Calculated properties

[CCSD(T)//ωB97X-D3(BJ)] gas-phase dissociation SiMe3(CH2tBu) → SiMe2(CH2tBu) + CH3 (remark: not checked against measurements): BDE at 0 K = 3.88 eV
[CCSD(T)//ωB97X-D3(BJ)] gas-phase dissociative electron attachment e⁻ + WO2H(OiPr) → WO2H⁻ + OiPr (remark: not checked against measurements; some of this molecule's thresholds have a large triples correction; a ground state's spin is unsure): reaction threshold energy from thermochemistry at 0 K = 3.12 eV
[B3LYP-D4/C-PCM] aqueous cleavage of the Si-C bond of Si(OH)2F-CH2SiH3 (a cluster model of SiC or SiCO) by water (helped by NH3), 3 extra explicit H2O, [etchant] = 1 M, associative pathway (remark: this method missed its lab check): free energy rise between the two structures that determine the ωB97M-V barrier (25 °C) = 141.9 kJ/mol
[DFT-r2SCAN] CoSi2 [Fm-3m], Ar migration by the interstitial mechanism, at rest Ar takes a site of Co and pushes that atom out, at the highest saddle for diffusion in three dimensions, Ar next to 8 Si and 2 Co, host Co displaced off the lattice sites: Ar LVM energy (lowest of 3 modes, fixed host) = 23 meV, second-lowest of the three local vibrational mode energies of Ar (host atoms fixed) = 27 meV, highest vibrational mode energy ħω of Ar (host atoms fixed) = 30 meV